Simulation summary

| Formula | System | Functional | Remark | Nuclear quadrupole coupling constant C_Q of ¹⁷O [MHz] |
|---|---|---|---|---|
| low-density a-InGaZnO4 model with ρ = 5.53 g·cm⁻³ | O atom (bonded to 2 In and 1 Zn at 2.01 to 2.11 Å), melt-quench model no. 8, without defects | HSE06 on r²SCAN geometries | such values missed their lab check; a learned potential made the glass | 5.33 |